| formula | space group | system | method | remark | result |
|---|---|---|---|---|---|
| otherwise clean InN(11-20) surface | - | reaction H2O(g) + CH3* → OH* + CH4(g) (exchange with a surface group; the molecule's H atom bonds to the surface group's C atom, and the rest of the molecule stays on the surface) at a surface In atom, N-H at a neighbouring site, 1.40 nm² periodic surface cell | transition-state theory on rev-vdW-DF2//r2SCAN+rVV10 | not checked against measurements | log10 of the reaction rate per free site in s⁻¹ from the gas at 1 Torr and 400 °C 1.9; log10 of the reaction rate per free site in s⁻¹ from the gas at 1 Torr and 550 °C 1.8; log10 of the reaction rate per free site in s⁻¹ from the gas at 1 Torr and 700 °C 1.8; log10 k_ads→TS (k in s⁻¹) at 400 °C 4.1; log10 k_ads→TS (k in s⁻¹) at 550 °C 5.6; log10 k_ads→TS (k in s⁻¹) at 700 °C 6.6 |
| clean monoclinic HfO2(001) slab | - | C atom (bonded to 2 H, C and Al; one of 2 alike) of intact adsorbed AlEt3, adsorption density 0.95 nm⁻² | PBEsol ΔSCF on r2SCAN+rVV10 geometries | its lab check passed, but had no case like this; the surface is metastable, as it has a lower form; at best metastable, as a reacted form is lower | E_B(C 1s) (adsorbate-free surface E_vac = 0, calibrated to one experimental line) 288.83 eV |
| HfO2 (polar orthorhombic, No. 29) doped with Mg and Ta on 3.12% and 6.25% of the cation sites respectively | - | fully relaxed Hf29Ta2MgO64 supercell, one special quasi-random structure | HSE06 | - | mean static k value at fixed strain 21.4; static dielectric constant along the long a axis at fixed strain 18.8; clamped static relative permittivity along b 23.3; ε_33^S (static, polar axis c) 22.0 |
| low-cristobalite SiO2(101) (single-silanol coverage: 4.9 nm⁻²) | - | band of the torsion of OH bonded to Si (mixed with the bend of OH bonded to Hf; one mode per cell) at the reacting site after the step O-Hf(C5H5)(NMe2)(OH)* + H2O → O-Hf(C5H5)(OH)2* + HNMe2 (earlier: HfCp(NMe2)3 binds at O-H and loses NMe2 as HNMe2, then H2O replaces the grafted group's NMe2 with OH, releasing HNMe2), cell area 1.6 nm² | PBEsol | not checked against measurements; the product may have lower forms; rough, from few k-points | IR band intensity per simulation cell (sum over both field directions parallel to the surface) 200 km/mol |
| Ga1 N1 | - | Na_Ga defect, charge -2, C3v symmetry, local vibrational mode: the 7th highest of 7, mainly a stretch of N-Na, in a phonon gap | r2SCAN | its lab check passed, but had no case like this | harmonic ¹⁴N → ¹⁵N isotope shift for an N atom 2.20 Å from the defect Na atom -11.1 cm-1 |
| atomic N adsorbed on Mo(110) precovered with 4.5 N(CH3)2 per nm² | - | 1.12 nm² cell | RPBE//rev-vdW-DF2 | the same calculation in rev-vdW-DF2 missed its lab check on clean surfaces | formation energy relative to NH3(g) and H2(g) -0.45 eV; adsorption energy penalty vs. the clean surface (positive = weaker binding) 0.14 eV |
| excess Ni atom in non-crystalline Zr2Al2O7 | - | 0 charge state, average over supercells | r2SCAN | a learned potential made the glass; charge or spin leaves the guest in some cells; an electronic state is unsure | Bader net charge q_B of Ni at the top of the migration barrier 0.52 e; M_tot (migration transition state) 0.0 μ_B; Ni nearest-neighbor distance at the top of the migration barrier 1.93 Å; saddle-point strain energy of the amorphous network during migration 1.78 eV |
| V_Si(H)_2 complex in the near-interface region of Si4O5N2 on Si(001) | - | 1.0 Å from interface 1 on the Si side | HSE06 | one site in one model | net spin polarization N↑ − N↓ in charge state +1 1 μ_B; Hirshfeld spin moment of the Si atom carrying the most spin, charge state +1 0.52 μ_B |
| monolayer Ga2O3 in the α-In2Se3 structure | - | fixed-lattice homogeneous switching | LDA | not checked against measurements | switching energy barrier 72.85 meV per 5-atom cell |
| reaction Rh(cod)(Cp)* → Rh(cyclo[CH2CH2CHCHCH2CHCHCH])(Cp)* + H* on Rh(211) precovered with 7.3 CO per nm² | - | 1.78 nm² cell, cod: 1,5-cyclooctadiene | rev-vdW-DF2 | the barrier may be far too high, as the path may not begin at the reactant's lowest pose | stretched C-H bond length in the TS geometry (bond breaking) 1.55 Å; imaginary frequency of the transition state (magnitude, rigid slab) 965 cm-1; Bader charge on the adsorbate in the transition state (net) 0.31 e; zero-point energy correction to the forward activation energy -0.21 eV |
| polar orthorhombic (Pca21) ZrO2 with N on 1.56% of the anion sites and Cl on 1.56% of the anion sites | - | stress-free, Zr32O62NCl cell, uniform polarization reversal through the tetragonal structure | LDA | not checked against measurements | polarization reversal barrier 43.4 meV per formula unit; ΔE(reversed − initial), same dopant site occupancy 3.5 meV per formula unit; spontaneous polarization P_s (half the switched charge along c) 55.2 μC/cm² |
| diamond cubic Si | Fd-3m | Au on Si's site next to B on Si's site, net spin 1 μB at charge +1 and 2 μB at charge 0 | DD-r2SCAN | the spin is unsure; from an extrapolated curve; such barriers missed their lab check, and real ones can be far lower | classical activation energy for electron capture at charge +1, from the CC diagram 2.23 eV; classical barrier for hole capture at charge state 0 (configuration-coordinate diagram) 0.10 eV |